With SevenNet-0 (machine-learned potential), we obtain for Sn2SSeTe2 in Cm (remark: doubtful: it includes the strain energy of another functional's geometry) an E_form of -0.2 eV atom⁻¹.

With r2SCAN, we obtain for LaPd2Al3 in P6/mmm a mean density of states in a window of roughly ±0.2 eV centred on EF of 0.431 states/eV per atom.

Calculations on the cobalt platinum ruthenium silicide CoPt₂RuSi₄ in Pm, #6 (pressure: 6 GPa) with PBEsol yield a magnetization M of 0.0 μB/atom.

With PBEsol, we obtain for Ge2Zn3As2O2 in I4/mmm a mean density of states in a window of roughly ±0.2 eV centred on EF of 0.073 states/eV per atom.

Calculations on Pb2ZrSnO6 in Pmm2 with r2SCAN yield a calculated E_gap of 2.8 eV.

Calculations on ordered GaAs₀.₇₅Sb₀.₂₅ in R3m, #160 (-2.4% equibiaxial strain in (0001)) with r2SCAN yield an energy relative to the unstrained structure of 14.49 meV per atom and an average in-plane normal stress (+ tensile, − compressive) of -4.059 GPa.

With SevenNet-l3i5 (machine-learned potential), we obtain for PbGe3 in P3m1 (remark: without LO-TO splitting) a maximum zone-center phonon frequency (no LO-TO splitting) of 216 cm^-1.

Calculations on the Na-Cd compound NaCd in Pmmn, #59 (-2.4% axial strain in the [100] direction) with r2SCAN yield a mean density of states in a window of roughly ±0.2 eV centred on EF of 0.365 states/eV per atom.

With PBE, we obtain for the titanium tantalum niobium nitride Ti₂TaNb₃N₆ in Cm, #8 (-2.4% equibiaxial strain in (100)) an energy relative to the unstrained structure of 30.17 meV per atom and an average in-plane normal stress (+ tensile, − compressive) of -20.15 GPa.

With r2SCAN, we obtain for TiO2 in Fm-3m (on the lattice of ZrO2) an avg. NN distance rNN of 2.205 Å and an average of the 8 shortest interatomic distances from the Ti site of 2.205 Å.

With r2SCAN, we obtain for the titanium molybdenum nitride TiMoN₂ in P-6m2, #187 (pressure: 4 GPa) an a of 2.865 Å, a c-axis lattice parameter of 5.396 Å, a calculated density of 7.436 g cm⁻³, an avg. NN distance rNN of 2.130 Å and an average of the 6 shortest interatomic distances from the Mo site of 2.126 Å.

With r2SCAN, we obtain for the calcium nickel oxide CaNi₂O₄ in Cmcm, #63 (remark: doubtful: it includes the strain energy of another functional's geometry) a total energy with respect to the I41/a structure of -35.95 meV per atom.